Calculated properties

Cu₂Th, slab model of the (101̄1) surface, ~10 Å thick, outermost Cu replaced by Au by DFT (PBEsol) -> electronic DOS in a window of about ±0.2 eV centered on the Fermi energy 0.838 states/eV per atom
MnTe2, (001) film, about 8 Å thick, with Ti for the outermost Mn by DFT (r2SCAN) (remark: doubtful) -> electronic DOS in a window of about ±0.2 eV centered on the Fermi energy 0.157 states/eV per atom, spin polarization near EF 59.08 %
IrSi₂Ti (space group Pmc2₁), (010) face, 4.6 Å thick by vdW-DF-cx -> electronic DOS in a window of about ±0.2 eV centered on the Fermi energy 0.711 states/eV per atom
Hg₂Mg (space group I4/mmm), (100) face, 7.8 Å thick by DFT (PBEsol) (remark: doubtful) -> electronic DOS in a window of about ±0.2 eV centered on the Fermi energy 0.322 states/eV per atom
beta-SiZr, (010) face, 14.8 Å thick by DFT (PBE) -> electronic DOS in a window of about ±0.2 eV centered on the Fermi energy 0.714 states/eV per atom
C₂CrTi (space group R3̄m), (112̄0) face, 8.8 Å thick by optB86b-vdW (remark: doubtful) -> electronic DOS in a window of about ±0.2 eV centered on the Fermi energy 0.467 states/eV per atom
Mo₂Ti (space group Fmmm) by DFT (PBE) -> electronic DOS in a window of about ±0.2 eV centered on the Fermi energy 1.063 states/eV per atom, average Fermi velocity 4.490 10⁵ m/s
Cu2Sb-type AlGeMn (space group P4/nmm), (100) face, 9.6 Å thick by DFT (PBEsol) -> electronic DOS in a window of about ±0.2 eV centered on the Fermi energy 0.570 states/eV per atom, spin polarization near EF -14.97 %, maximum local spin moment 2.582 μ_B
C₂Ge₃Si₅ (space group Cm), (010) face, 5.3 Å thick by DFT (PBEsol) (remark: doubtful: the cell's symmetry or starting geometry may have kept it from a lower structure) -> electronic DOS in a window of about ±0.2 eV centered on the Fermi energy 0.358 states/eV per atom
In (space group P63/mmc) by revPBE+D3(BJ) -> electronic DOS in a window of about ±0.2 eV centered on the Fermi energy 0.475 states/eV per atom, average Fermi velocity 13.27 10⁵ m/s
B₂CLuNi₂ (space group I4/mmm) by DFT (LDA) -> electronic DOS in a window of about ±0.2 eV centered on the Fermi energy 0.514 states/eV per atom
CCr₂ (space group P3̄m1), (101̄0) face, 4.9 Å thick by DFT (PBEsol) (remark: doubtful) -> electronic DOS in a window of about ±0.2 eV centered on the Fermi energy 1.004 states/eV per atom
B2 AlNi (space group Pm3̄m), (110) face, 8.2 Å thick by DFT (LDA) -> electronic DOS in a window of about ±0.2 eV centered on the Fermi energy 0.501 states/eV per atom
As₂BaMn₂ (space group I4/mmm), (101) face, 3.7 Å thick by AM05 (remark: not the ground state) -> electronic DOS in a window of about ±0.2 eV centered on the Fermi energy 0.772 states/eV per atom, spin polarization near EF -22.40 %, maximum local spin moment 3.290 μ_B
alpha-Cl₃Ti (space group R3̄), free-standing 2D crystal, 2-layer-thick film by optB88-vdW -> electronic DOS in a window of about ±0.2 eV centered on the Fermi energy 0.720 states/eV per atom, spin polarization near EF 99.99 %, maximum local spin moment 0.928 μ_B
AlInPSb (space group R3m) by DFT (PBEsol) -> electronic DOS in a window of about ±0.2 eV centered on the Fermi energy 0.076 states/eV per atom
Ca₂In (space group Pnma), (010) face, 5.3 Å thick by WC (remark: doubtful) -> electronic DOS in a window of about ±0.2 eV centered on the Fermi energy 0.660 states/eV per atom
Ge₂NiRu (space group P2₁), (100) face, 4.8 Å thick by DFT (r2SCAN) -> electronic DOS in a window of about ±0.2 eV centered on the Fermi energy 0.411 states/eV per atom
stage-2 C₁₂Li, free-standing 2D crystal, number of layers: 1 by PBE+D3(BJ) -> electronic DOS in a window of about ±0.2 eV centered on the Fermi energy 0.166 states/eV per atom
Si₂TiZr, slab model of the (010) surface, thickness t ≈ 14 Å (ordered-cell indices), Ta substitution at the outermost Zr sites by DFT (PBEsol) -> electronic DOS in a window of about ±0.2 eV centered on the Fermi energy 0.569 states/eV per atom
Mo₂Nb (space group Fmmm), (100) face, 4.8 Å thick by DFT (PBEsol) -> electronic DOS in a window of about ±0.2 eV centered on the Fermi energy 1.349 states/eV per atom
β1-Ni₃Si, (111) face, 8.1 Å thick by DFT (PBE) -> electronic DOS in a window of about ±0.2 eV centered on the Fermi energy 1.029 states/eV per atom
Ge₂NiPt (space group Pmn2₁), (010) face, 5.6 Å thick by DFT (r2SCAN) -> electronic DOS in a window of about ±0.2 eV centered on the Fermi energy 0.554 states/eV per atom
Ga₂Y, slab model of the (112̄0) surface, ~13 Å thick, outermost Ga replaced by Pb by DFT (r2SCAN) -> electronic DOS in a window of about ±0.2 eV centered on the Fermi energy 0.415 states/eV per atom